Computed values

Ru₂TaGe [I4/mmm, no. 139]; r²SCAN; 4d orbital population per Ru atom (occupied states): 7.4; occupied Ru 4d band center relative to the Fermi level: -3.51 eV; 5d orbital population per Ta atom (occupied states): 3.7; occupied Ta 5d band center relative to the Fermi level: -4.15 eV; 4s orbital population per Ge atom (occupied states): 1.3; occupied Ge 4s band center relative to the Fermi level: -10.73 eV